Simulation summary

gaseous ReMe3, name: trimethylrhenium by ωB97M-V//ωB97X-D3(BJ) → Re 5d character of the excess-electron orbital in the relaxed anion 58 %, Re 6s character of the excess-electron orbital in the relaxed anion 31 %, share of the attached electron's orbital in the relaxed anion not accounted for by the isolated atoms' occupied shells 4 %, root-mean-square radius of the excess electron's orbital at the optimized anion geometry 1.9 Å
gaseous ReO(OMe), name: methoxooxorhenium by ωB97M-V//ωB97X-D3(BJ) → Re 5d character of the excess-electron orbital in the relaxed anion 100 %, root-mean-square radius of the excess electron's orbital at the optimized anion geometry 1.2 Å
gaseous ReOCl2, name: dichlorooxorhenium by ωB97M-V//ωB97X-D3(BJ) → Re 5d character of the excess-electron orbital in the relaxed anion 86 %, Cl 3p character of the excess-electron orbital in the relaxed anion 13 %, root-mean-square radius of the excess electron's orbital at the optimized anion geometry 1.4 Å
gaseous ReO2(NMe2), name: (dimethylamido)dioxorhenium by ωB97M-V//ωB97X-D3(BJ) → Re 5d character of the excess-electron orbital in the relaxed anion 62 %, Re 6s character of the excess-electron orbital in the relaxed anion 32 %, root-mean-square radius of the excess electron's orbital at the optimized anion geometry 1.5 Å
gaseous ReCl3, name: rhenium trichloride by ωB97M-V//ωB97X-D3(BJ) (remark: a ground state's spin is unsure; the ion may have a lower form) → Re 5d character of the excess-electron orbital in the relaxed anion 47 %, Cl 3p character of the excess-electron orbital in the relaxed anion 33 %, Re 6s character of the excess-electron orbital in the relaxed anion 12 %, share of the attached electron's orbital in the relaxed anion not accounted for by the isolated atoms' occupied shells 6 %, root-mean-square radius of the excess electron's orbital at the optimized anion geometry 1.9 Å